r2SCAN+rVV10 run on HfCp(NMe2)3 adsorbed on bare TiN(111), ending in Ti, undissociated, 0.68 molecules/nm² (remark: partly dissociated, with a bond stretched by over 18%; may include a change of the slab's magnetic state; the slab's magnetism is unchecked; the slab's magnetism is probably much exaggerated; at best metastable, as a reacted form is lower in r2SCAN+rVV10) finished: surface distortion energy = 0.36 eV, molecular deformation energy on adsorption = 7.68 eV, interaction energy (E_int) of the distorted fragments, adsorbate and surface = -13.02 eV, nonlocal vdW term of the adsorption energy = -1.30 eV
r2SCAN meta-GGA run on an O vacancy near the interface of amorphous SiO2 on β-Ga2O3(010), 4.3 Å into the amorphous SiO2 from interface 1, at a site bonded to 2 Si (remark: one site in one model; a metastable level in HSE06; a nearby site is lower; a lower state of another sort isn't counted; not converged with the cell's size; the same calculation in HSE06 missed its lab check) finished: ε(+2/+1) above the β-Ga2O3 valence band maximum = 2.26 eV
PBEsol on HSE06 geometries run on antiferrodistortive STO, point defect Ru_{Ti}, charge +1, spin 3/2, about C1 symmetry, nucleus: O with 1 Ru at 1.91 Å, 1 Ti at 2.06 Å and 2 Sr at 2.68 Å, 1.91 Å from the atom with the most spin (remark: some of the distortion may be the host's own) finished: isotropic hyperfine interaction with the oxygen-17 nucleus = -1.27 MHz, ¹⁷O anisotropic hfi parameter (A∥ − a)/2 = 4.62 MHz, nuclear quadrupole coupling constant of ¹⁷O = -3.60 MHz, Voronoi spin population of the atom = 0.181 electrons
rev-vdW-DF2 run on an adlayer of CH on Rh(100), 1.16 nm² cell finished: Φ(θ = 0.9 nm⁻²) = 5.26 eV, q_Bader per adsorbate (average, 0.9 nm⁻²) = -0.40 e, Φ(θ = 3.4 nm⁻²) = 4.88 eV, q_Bader per adsorbate (average, 3.4 nm⁻²) = -0.41 e, Φ(θ = 5.2 nm⁻²) = 4.66 eV, q_Bader per adsorbate (average, 5.2 nm⁻²) = -0.42 e